Simulation summary

1. ordered LaNiSb0.5P0.5 (space group No. 187), gold on the nickel site (AuNi) (next to 3 Sb), 1 in 8: DFT-PBEsol substitution energy E_sub 0.2 eV
2. ordered CaMg0.5Zn0.5Bi2 (space group No. 5), gallium on the zinc site (GaZn), 1 in 4: DFT-PBEsol substitution energy E_sub 0.4 eV
3. Ga2Al4AsSb5 (space group P3m1), Mg substituting for Al (site 2 of 4), 1 in 16: DFT-HSE06 (remark: doubtful: it includes the strain energy of another functional's geometry) substitution energy E_sub 0.7 eV
4. HfGeO4 (space group C2/c), N substituting for O, 1 in 16: DFT-PBEsol (remark: doubtful: it relaxed to a cell whose proportions differ from the given one's by over 8%) substitution energy E_sub 4.8 eV
5. La9In3N2 (space group No. 164), oxygen on the nitrogen site (ON), 1 in 4: r2SCAN+D4 substitution energy E_sub -2.7 eV
6. RhCu2In (space group P4/mmm), Ge substituting for In, 1 in 8: DFT-PBEsol substitution energy E_sub -0.2 eV
7. ZrTiPd (space group No. 107), scandium on the titanium site (ScTi), 1 in 9: DFT-r2SCAN substitution energy E_sub -0.1 eV
8. MoGa3 (space group No. 136), lithium on the gallium site (LiGa) (3-fold site), 1 in 24: r2SCAN+D3(BJ)-ATM substitution energy E_sub 1.1 eV